Calculated properties

When BiSbSeTe2 (space group P2/m) is calculated with r²SCAN+D3(BJ), the mean spacing of neighbouring layers is 10.20 Å.
When ordered BiSbSe$_{1.5}$Te$_{1.5}$ (space group #6) is calculated with PBE+D3(BJ), the mean spacing of neighbouring layers is 9.784 Å.
We ran PBE+D3(BJ) on a 2D form of SnCuO$_2$ (space group #99) (2 layers) (remark: doubtful) and found that its mean spacing of neighbouring layers is 4.374 Å.
When MoSSe (space group #8) is calculated with PBE+D3(BJ), the mean spacing of neighbouring layers is 6.209 Å.
We ran PBE+D3(BJ) on ZnPS3 (space group C2/m) and found that its mean spacing of neighbouring layers is 6.359 Å.
When In6Se5S (space group Cm) is calculated with PBE+D3(BJ), the mean spacing of neighbouring layers is 8.244 Å.
When ordered Sn$_{0.5}$Ge$_{0.5}$S$_{0.25}$Se$_{0.75}$ (space group #6) is calculated with rev-vdW-DF2, the mean spacing of neighbouring layers is 11.26 Å.
When BiSb5Te9 (space group Cm) is calculated with PBE+D3(BJ), the mean spacing of neighbouring layers is 9.975 Å.
When HfSnS2Se2 (space group P2/m) is calculated with PBE+D3(BJ), the mean spacing of neighbouring layers is 5.918 Å.
When SnPtSSe$_3$ (space group #6) is calculated with PBE+D3(BJ), the mean spacing of neighbouring layers is 5.344 Å.
When ordered WS$_{1.5}$Se$_{0.5}$ (space group #8) is calculated with PBE+D3(BJ), the mean spacing of neighbouring layers is 6.136 Å.
When NbCoTe2 (space group P21/c) is calculated with PBE+D3(BJ), the mean spacing of neighbouring layers is 7.090 Å.
We ran PBE+D3(BJ) on ordered In$_{0.75}$Ga$_{0.25}$Se (space group #6) and found that its mean spacing of neighbouring layers is 8.195 Å.
When In4Te2SeS (space group Pm) is calculated with PBE+D3(BJ), the mean spacing of neighbouring layers is 8.379 Å.
We ran rev-vdW-DF2 on AlPN$_2$ (space group #12) and found that its mean spacing of neighbouring layers is 6.606 Å.
When TaSnSe$_4$ (space group #10) is calculated with PBE+D3(BJ), the mean spacing of neighbouring layers is 5.907 Å.
We ran PBE+D3(BJ) on ZrSnSe$_4$ (space group #12) and found that its mean spacing of neighbouring layers is 5.993 Å.
When ordered PtSe$_{1.75}$Te$_{0.25}$ (space group #8) is calculated with PBE+D3(BJ), the mean spacing of neighbouring layers is 9.710 Å.
When TiSbSe$_2$Te$_2$ (space group #6) is calculated with PBE+D3(BJ), the mean spacing of neighbouring layers is 6.026 Å.
We ran PBE+D3(BJ) on VSn$_2$S$_6$ (space group #12) and found that its mean spacing of neighbouring layers is 5.545 Å.
We ran PBE+D3(BJ) on Sc$_4$COCl$_4$ (space group #10) and found that its mean spacing of neighbouring layers is 8.790 Å.
When HfSnS$_3$Se (space group #8) is calculated with PBE+D3(BJ), the mean spacing of neighbouring layers is 5.858 Å.
We ran PBE+D3(BJ) on ordered Sn$_{0.5}$Ge$_{0.5}$SSe (space group #10) and found that its mean spacing of neighbouring layers is 5.827 Å.
When WMoReS$_6$ (space group #8) is calculated with r²SCAN+D3(BJ), the mean spacing of neighbouring layers is 6.109 Å.